Simulation summary

At the r²SCAN+U level, BiNiSbO6 (space group P42nm) shows a mean Bader charge (Bi) of 2.66 e, a mean Bader charge (Ni) of 1.41 e, a mean Bader charge (Sb) of 3.08 e and a mean Bader charge (O) of -1.19 e.